Calculated properties

transition-state theory on rev-vdW-DF2//r2SCAN+rVV10 predicts that the reaction OH* + BuNH2 → C4H10N* + H2O (BuNH2 = butylamine) on SiOCH model surface of methylated a-SiO₂ (2.8 Si-CH₃/nm², 1.4 OH/nm²) (in-plane cell area 1.45 nm², pressure of the gas 10 Pa) (remark: not checked against measurements; one patch of a glass that a learned potential made; the slab may have a lower form) has an Arrhenius activation energy for desorption of the gaseous product at 250 °C of 0.28 eV and a log10 of the rate coefficient for desorption of the gaseous product in s⁻¹ at 250 °C of 12.3.